Simulation summary

PBEsol on HSE06 geometries gives interstitial H (charge -1; 1.0 Å into the amorphous Si3N4 from the interface at the N face (000-1) of GaN; nearest its centre are H at 0.0 Å, Si at 1.5 Å and H at 2.2 Å) in a stack of Si3N4 on the polar faces of GaN (remark: atoms' shifts narrowly missed their lab check; one small model of the interface) an initial-state shift in the 2p binding energy of one gallium atom caused by the defect centered 3.2 Å away of -0.26 eV and an initial-state shift in the 2p binding energy of one silicon atom caused by the defect centered 3.3 Å away of -0.44 eV.
PBEsol on HSE06 geometries gives an N dangling bond (backed by three Ga) with O in place of the N (charge 0; 1.2 Å into the GaN from the interface at the N face (000-1) of GaN; nearest its centre are O at 0.0 Å, Ga at 1.9 Å and Ga at 1.9 Å) in a stack of Al$_{2}$SiO$_{5}$/GaN(0001) stack (remark: atoms' shifts narrowly missed their lab check; one small model of the interface) a defect-induced initial-state Ga 2p binding-energy shift averaged over 3 atoms 1.9 Å from the defect center of 0.06 eV, a defect-induced initial-state N 1s binding-energy shift averaged over 3 atoms 3.0 Å from the defect center of -0.03 eV, an initial-state shift in the 2p binding energy of one gallium atom caused by the defect centered 3.0 Å away of -0.01 eV, a defect-induced initial-state N 1s binding-energy shift averaged over 2 atoms 3.1 Å from the defect center of 0.08 eV, a defect-induced initial-state N 1s binding-energy shift averaged over 4 atoms 3.2 Å from the defect center of 0.08 eV and an initial-state shift in the 1s binding energy of one oxygen atom caused by the defect centered 3.3 Å away of -0.12 eV.